rev-vdW-DF2 predicts that a vacancy of Cl in free-standing monolayer BiOCl (remark: a carrier spreads over the cell; not checked against measurements) has a formation energy of the neutral defect relative to gas-phase Cl₂ of 3.20 eV.
HSE gives C in an interstitial position in monoclinic zirconia (space group P2₁/c, No. 14) (charge +1, spin 1/2, about C1 symmetry, nucleus: O with 1 C at 1.40 Å and 3 Zr at 2.19 to 2.41 Å, 1.4 Å from the atom with the most spin) (remark: this charge is never the stable one) a l = 1 component of the spin population in the atom's PAW sphere of 0.057 electrons.
r²SCAN-D4//ωB97X-D3(BJ) gives gaseous IrOF⁻ (doublet, anion of: fluorooxoiridium) a ΔE_elec (quartet − doublet) of 0.33 eV.
r²SCAN gives Cd-doped monoclinic HfO₂ (P21/c) with Cd on 6.25% of cation sites and charge-compensating vacancies on 3.12% of O sites (fully relaxed, single Hf₃₀Cd₂O₆₂ SQS) (remark: not checked against measurements) an ε_∞ (mean) of 4.49.
ωB97M-V//ωB97X-D3(BJ) predicts that the gas-phase dissociation MoF2Cl2⁻ → MoF2Cl + Cl⁻ (remark: not checked against measurements) has a ΔE of dissociation at 0 K of 2.37 eV.
detailed balance with unit sticking on rev-vdW-DF2 gives Ir(111) with adsorbed IrF₄ (remark: this method missed its lab check on binding energies) a desorption rate constant at 200 °C, log10(k/s⁻¹) of -10.9, a desorption rate constant at 300 °C, log10(k/s⁻¹) of -6.0 and a desorption rate constant at 400 °C, log10(k/s⁻¹) of -2.7.
r²SCAN gives N at the Rh(111)/α-quartz SiO₂(0001) coincidence interface with O-terminated SiO₂ (solute replacing Rh, d = 1.8 Å from the interface plane, solute density 1/0.81 nm⁻², coincidence cell 13:4, twist 13.9°, ε(SiO₂) = -1.5%, -1.5%) (remark: not checked against measurements; an idealized interface, with no sites tried inside the SiO2; the solute relaxes over 1 Å off that site) an E_seg relative to an interstitial site in bulk Rh (negative if bound) of -0.38 eV.
HSE06 ΔSCF on r²SCAN+rVV10 geometries predicts that pristine α-Al₂O₃(1-102) has an O 1s binding energy (interior line, about 4 Å deep, referenced to the vacuum level, calibrated to one measured line) of 535.91 eV.